Calculated properties

crystal  space group  case  method  remark  result
InAl₄P₃As₂  #44  -3.6% equibiaxial strain in (001), other strain components zero  SevenNet-l3i5 (machine-learned potential)  -  lowest zone-center optical phonon frequency (negative if imaginary) 58.99 1/cm
GePb3C3Sn  Cm  -  r2SCAN+SOC  -  atomic volume 20.7 A^3/atom
PbClBr  P4/nmm  -  BLYP  -  atomic volume 34.3 A^3/atom
CuAgAl2C2O2Cl8  P1  -  rVV10  -  lowest zone-center optical phonon frequency (negative if imaginary) 27.44 1/cm
CsNaLiTaS₄  #82  under an applied pressure of 1 GPa  r2SCAN  -  unit-cell parameter a 6.984 Å; c lattice constant 8.803 Å; calculated density 3.651 g/cm^3; average nearest-neighbor distance 2.518 Å; distance from sulfur to the closest atom in its first coordination shell 2.275 Å; longest S–neighbour distance in the first coordination sphere 2.533 Å
TiV₃  #63  -  HSE06  -  calculated bandgap 0.00 eV
Al3P2As  Imm2  at 2 GPa  GFN1-xTB (tight binding)  -  atomic volume 20.9 A^3/atom
RbCO₃  #167  -3.6% (112̄0) biaxial strain  OFR2  doubtful: the average over energy may be far from the value at the Fermi level itself, and can even change the other way  DOS within ~0.2 eV of E_F 1.100 states/eV per atom
TiPdAu2  Pmmn  -  MACE-MPA-0 (machine-learned potential)  -  ΔH_f -0.46 eV atom⁻¹
Ag₂TeI₄  #87  +1.6% (100) biaxial strain  r2SCAN  -  atomic volume 38.3 A^3/atom
Sr₂Ir₂GaSi  #99  -  PET-OMAD-S (machine-learned potential)  without LO-TO splitting  highest-frequency Γ mode without LO–TO splitting 360 1/cm
Sr3CaN2Br2  Pm  -  PET-OMAD-S (machine-learned potential)  -  ΔH_f -1.45 eV atom⁻¹
PbZnSSe  P63mc  at 3 GPa  HSE06  -  calculated bandgap 1.03 eV
Rb₂AgTlI₄  #10  -  r2SCAN  -  effective mass of electrons 0.45 m₀
Hf2ZrCuN  P4/mmm  -  HISS  -  DOS within ~0.2 eV of E_F 0.307 states/eV per atom
ZnIn₂S₂Se₂  #1  under an applied pressure of 2 GPa  PET-OMat-S+D3(BJ) (machine-learned potential)  -  lowest zone-center optical phonon frequency (negative if imaginary) 71.01 1/cm
NaLaTe₂  #166  -  r2SCAN+D3(BJ)  -  hole effective mass (harmonic mean over directions) 0.888 m₀
AgHS  #39  -  r2SCAN+D3(BJ)  -  calculated bandgap 2.20 eV
TeSe₃O₈  #40  under uniaxial strain of -2% in the [010] direction  r2SCAN+rVV10+SOC  -  strain energy per atom 0.571 meV per atom; uniaxial stress (+ tensile, − compressive) -0.629 GPa
GdCuMnGe₂  #119  -  HSE06  -  DOS within ~0.2 eV of E_F 0.298 states/eV per atom; near-E_F spin polarization -47.30 %; Voigt–Reuss–Hill shear modulus 56.09 GPa; VRH-averaged elastic modulus E 139.2 GPa; elastic stiffness constant C11 166.1 GPa; elastic stiffness constant C12 39.56 GPa
Ba₂AgAs  #166  lattice parameters set to Ba₂AgP values  B1WC  -  calculated bandgap 1.21 eV
Bi₂Sb₂SSeTe₄  #8  under uniaxial strain of -2% in the [001] direction  DD-r2SCANH  -  calculated direct band gap 0.719 eV
B₂NP  #115  -  GFN1-xTB (tight binding)  -  atomic volume 8.8 A^3/atom
CsOsF₆  #148  +3% strain along the [11̄00] axis, no transverse cell relaxation  HSE06  -  lowest zone-center optical phonon frequency (negative if imaginary) 12.29 1/cm
InAl₄As₃Sb₂  #44  -  PET-OMAD-S (machine-learned potential)  -  atomic volume 26.3 A^3/atom
Ti₂NbB₂  #127  -  PBEsol  without LO-TO splitting  highest-frequency Γ mode without LO–TO splitting 695 1/cm
Sn₂BiNbO₆  #146  -  rVV10  doubtful  hole effective mass (harmonic mean over directions) 0.716 m₀
GeNb₃C₃Sn  #38  -  r2SCAN  -  DOS within ~0.2 eV of E_F 0.360 states/eV per atom; Voigt–Reuss–Hill shear modulus 37.91 GPa; VRH-averaged elastic modulus E 103.7 GPa; Poisson's ratio (Hill) 0.368; longitudinal sound speed in the polycrystalline material 5.413 km s⁻¹; transverse elastic wave velocity in the polycrystal 2.470 km s⁻¹
La₂Rh  #166  -0.8% (0001) biaxial strain  LDA  doubtful: it relaxed to a cell whose proportions differ from the given one's by over 8%  DOS within ~0.2 eV of E_F 0.975 states/eV per atom; mean Fermi speed 4.058 10⁵ m/s; strain energy per atom 0.615 meV per atom; average in-plane stress (tensile positive) -0.446 GPa
Mn₂CoZn  #99  +0.75% (100) biaxial strain  mBEEF  -  calculated bandgap 0.00 eV
Au₄ZnGe₂  #123  -  PBEsol  -  DOS within ~0.2 eV of E_F 0.241 states/eV per atom
Pt4TiGa3Ge4  P-43m  -  PBEsol  -  DOS within ~0.4 eV of E_F 0.367 states/eV per atom